Q: What does DFT (PBEsol) give for the (010) facet of WSiGe (Pmmn) (8.0-Å-thick slab)?
A: The density of states within about 0.2 eV of the Fermi level is 0.699 states/eV per atom.

Q: What does DFT (r2SCAN) give for TiTaAl4 (Amm2)?
A: The density of states within about 0.4 eV of the Fermi level is 0.402 states/eV per atom.

Q: What does DFT (PBEsol) give for TiNb₃Ru₆Al₂ (P-3m1)?
A: The lowest optical phonon at the zone centre (negative if imaginary) is 103.3 cm⁻¹.

Q: What does MACE-MPA-0 (machine-learned potential) give for a neutral N vacancy defect (VN) (next to 2 Nb and 4 Ta) in TaNbN₂ (Pmm2) (32-atom supercell, referenced to the pure elements)?
A: The formation energy is 3.48 eV.